Computed values

## LiGaSi2O6 (C2/c), (001) surface, 9.9 Å film
HSE06 hybrid DFT results
surface energy γ: 1.38 J m⁻²

## ZrVO4 (C2/m)
BLYP+U results
largest on-site spin moment: 1.011 μB

## Ru2 Y3 Zn1 (110) (P4/mmm), 7.2 Å slab
DFT-LDA results
remark: doubtful: it includes the strain energy of another functional's geometry
surface energy γ: 1.73 J m⁻²

## Cr1 Pt7 (Fm-3m), substitutional Fe on the Cr site (Fe$_{\mathrm{Cr}}$), substituted fraction x = 1/4
r2SCAN+rVV10 results
DOS near E$_F$ (about ±0.4 eV): 1.201 states/eV per atom
spin polarization ratio near the Fermi energy: 13.58 %
cell spin magnetic moment: 19.1 μB
largest on-site spin moment: 3.668 μB

## Ge3Si11 (Cm), neutral Si-on-Ge antisite (site 3 of 3), 28-atom cell
B3LYP results
calculated widest band gap in the vicinity of the Fermi level: 1.778 eV
calculated E$_{LUMO}$ − E$_{HOMO}$: 1.778 eV

## Fe6 Mn1 Ni4 Pt3 (P4mm)
DFT-LDA results
DOS near E$_F$ (about ±0.4 eV): 1.051 states/eV per atom
spin polarization ratio near the Fermi energy: -37.54 %
largest on-site spin moment: 3.202 μB

## As1 H1 Sr1 (P2$_1$/m)
HISS results
calculated bandgap energy: 1.52 eV

## ferruccite (NaBF4) (Cmcm), (100) surface, 10.2 Å film
DFT-LDA results
electron affinity χ: 1.98 eV

## Fe1 La3 O6 (Cmc2$_1$)
DFT-LDA results
largest on-site spin moment: 3.894 μB

## Fe4 Ni3 Pd2 Pt1 (110) (P4mm), 5.5 Å slab
r2SCAN meta-GGA results
vacuum work function: 4.66 eV

## Ba1 La2 O6 Sn1 (001) (P2$_1$/c), 17.4 Å slab
HSE06 hybrid DFT results
calculated lowest direct bandgap: 3.869 eV

## Sc5Ni2Sn (Fmmm)
SCAN+rVV10 results
DOS near E$_F$ (about ±0.4 eV): 1.103 states/eV per atom

## Pt5 S5 Se3 Te2 (P3m1), neutral Pt antisite on the Se site (Pt$_{\mathrm{Se}}$) (site 2 of 3), 45-site supercell, all Δμ = 0 relative to the elemental phases
r2SCAN+D3(BJ) results
formation enthalpy: 1.02 eV

## As1 Ca1 Li1 (001) (P4/nmm), 13.7 Å slab
DFT-LDA results
remark: doubtful: it includes the strain energy of another functional's geometry
surface energy γ: 0.68 J m⁻²

## monoclinic distrontium silicate, substitutional Cd on the Si site (Cd$_{\mathrm{Si}}$), substituted fraction x = 1/4
r2SCAN meta-GGA results
remark: doubtful: two programs disagree under PBEsol
energy of substitution: 10.98 eV

## In1 Pt1 Zr1 (110) (F-43m), 9.0 Å slab
DFT (PBEsol) results
surface energy γ: 1.54 J m⁻²

## Rb5Hg19 (I4/m)
r2SCAN meta-GGA results
DOS near E$_F$ (about ±0.4 eV): 0.353 states/eV per atom

## Ni1 Ta2 V3 (R-3m), substitutional Nb on the Ta site (Nb$_{\mathrm{Ta}}$), substituted fraction x = 1/8
r2SCAN meta-GGA results
DOS near E$_F$ (about ±0.4 eV): 1.069 states/eV per atom

## Ag1 Au1 Mg1 Y1, (110)-oriented film, approximately 7 Å thick, with Hg on the outermost Ag sites
HSEsol results
calculated bandgap energy: 0.00 eV

## KF (Pm-3m), (110) surface, 6.7 Å film
DFT-LDA results
electron affinity χ: 1.00 eV

## Cs1 I3 V1 (10-10) (P6$_3$/mmc), 6.9 Å slab
HSE06 hybrid DFT results
remark: not the ground state
calculated bandgap energy: 3.40 eV

## Li6 Nb2 O6 P1 (P1), intermediate pair
r2SCAN+rVV10 results
remark: doubtful: the moment doesn't fit the electron count, so bands are partly filled on this k-mesh
cell spin magnetic moment: 0.667 μB
largest on-site spin moment: 0.167 μB

## Ba1 Ca4 Sr2 (11-20) (P3m1), 10.0 Å slab
DFT (PBEsol) results
DOS near E$_F$ (about ±0.2 eV): 1.433 states/eV per atom

## RbCoF3 (P4/mmm)
r2SCAN meta-GGA results
largest on-site spin moment: 2.734 μB
measured: RbCoF3 (phase not stated): ordered moment 3 μB (for Co, 4.2 K)